First-principles data

Crystal  Space group  System  Functional  Remark  Result  measured
SnRuMn2  I-4m2, no. 119  -  r2SCAN meta-GGA  -  heat of formation -0.20 eV per atom  -
Re2Mg5N8  Pm, no. 6  -  r2SCAN meta-GGA  -  net spin moment 0.00 μ_B/atom  -
ordered W0.875Mo0.125Se2  P-6m2, no. 187  -  G0W0 with spin-orbit coupling  -  theoretical band gap 1.33 eV  -
NbFe2Ni8Ga5  P4/mmm  (221) surface  r2SCAN meta-GGA  -  specific surface energy 1.88 J/m²  -
Al5AsP4  Cmc21  -  HSEsol  -  net spin moment 0.00 μ_B/atom  -
Li2InGaSi2Te2Se6  P1  -  HSE06 hybrid DFT  -  theoretical band gap 2.79 eV  -
Na2CsAs  Pmmn, no. 59  -  the study of doping limits (r2SCAN+rVV10, against HSE06's band edges)  -  p-type doping limit above the VBM -0.15 eV; CBM energy minus n-type Fermi-level pinning energy -0.67 eV  -
AlPoI  Pmn2_1, no. 31  beryllium substituting for aluminum (Be_Al)  r2SCAN+rVV10  -  room-temperature linewidth of the acceptor emission band 0.36 eV  -
W6MgO12  R-3, no. 148  -  r2SCAN meta-GGA  -  theoretical direct band gap 1.55 eV  -
PaIn6Bi6AcBa14O42  R-3, no. 148  -  r2SCANh  -  crystal density 7.64 g/cm3; decomposition energy ΔEd (compound minus competing phases) 6 meV atom⁻¹  -
cubic cadmium(II) fluoride  -  -  r2SCAN+rVV10  -  heat of formation -2.53 eV per atom  formation enthalpy = -697.1 kJ/mol, or -2.408 eV/atom (298 K)
Nd2GeO4  C2/m, no. 12  -  r2SCAN meta-GGA  -  rigidity modulus 52 GPa; Young modulus 136 GPa  -
Na4Si3B3O12Br  P-43n  -  r2SCAN+rVV10  -  net spin moment 0.00 μ_B/atom  -
Sn8Ga31TcSb16Te7I  Cm, no. 8  -  HSE06 hybrid DFT  -  theoretical band gap 0.64 eV  -
ordered Cd1.5Zn0.5Nb2O7  C2, no. 5  -  DFT (PBEsol)  -  net spin moment 0.00 μ_B/atom  -
MgLa3N  Pm-3m, no. 221  -  r2SCAN+rVV10  -  rigidity modulus 37 GPa; Young modulus 91 GPa  -
TaHfMg3La3O12  Ia-3, no. 206  -  r2SCAN meta-GGA  -  cell volume per atom 13.6 Å3/atom  -
BiNbBa  I4/mmm, no. 139  -  r2SCAN+rVV10  -  heat of formation -0.30 eV per atom  -
sulvanite-type copper tantalum telluride  -  -  r2SCAN+rVV10  -  heat of formation -0.29 eV per atom  -
4H-GaAs  P63mc  -  DFT-LDA  -  heat of formation -0.32 eV per atom  GaAs (F-43m): formation enthalpy = -17 kcal/mol (298 K)
Lu2TeS2  R-3m, no. 166  -  rev-vdW-DF2  -  crystal density 6.69 g/cm3; decomposition energy ΔEd (compound minus competing phases) 89 meV atom⁻¹  -
EuKF4  Pnma, no. 62  -  r2SCAN meta-GGA  -  crystal density 5.10 g/cm3; decomposition energy ΔEd (compound minus competing phases) -10 meV atom⁻¹; cohesive energy 4.79 eV per atom  -
W2Sr3O9  C2/c, no. 15  -  HSE06 hybrid DFT  -  cell volume per atom 13.0 Å3/atom  -
monoclinic WCdSr2O6  -  -  r2SCAN+U, scaled to measurement  -  Mn²⁺ luminescence energy from r2SCAN+U 1.81 eV  -
Al9Ba2  R-3c, no. 167  -  r2SCAN meta-GGA  -  crystal density 3.33 g/cm3; decomposition energy ΔEd (compound minus competing phases) 83 meV atom⁻¹; cohesive energy 3.48 eV per atom; DOS at the Fermi level 0.26 per eV per atom  -
Cu6BiO8  Fm-3m, no. 225  -  r2SCAN meta-GGA  -  cell volume per atom 13.4 Å3/atom  -
K2InCr2VS8  C2/m  -  r2SCAN meta-GGA  -  crystal density 3.01 g/cm3; decomposition energy ΔEd (compound minus competing phases) 88 meV atom⁻¹; cohesive energy 3.86 eV per atom; DOS at the Fermi level 0.22 per eV per atom  -
InRh2La2  P4/mbm, no. 127  -  r2SCAN meta-GGA  -  crystal density 8.50 g/cm3; decomposition energy ΔEd (compound minus competing phases) 37 meV atom⁻¹; cohesive energy 5.00 eV per atom; DOS at the Fermi level 0.56 per eV per atom  -
(210)-oriented MgLi2Cl4 surface  Fd-3m, no. 227  -  r2SCAN+rVV10  -  specific surface energy 0.41 J/m²  -
(100)-oriented GaCo2Ta2Sb surface  I-42d, no. 122  without spin polarization  r2SCAN+rVV10  -  specific surface energy 2.88 J/m²  -
(001)-oriented W2Ge surface  P4/nmm, no. 129  -  r2SCAN meta-GGA  on (001), next to Ge  dissociative adsorption barrier of gas-phase H2 (r2SCAN) 0.71 eV; r2SCAN transition-state energy for H2 dissociation 0.71 eV; final-state energy for H2 dissociation onto adjacent sites (r2SCAN) -0.19 eV  -
Sr3ONF  Pnma, no. 62  -  r2SCAN, without spin-orbit coupling, over all directions  -  electron effective mass m* 0.57 m_e  -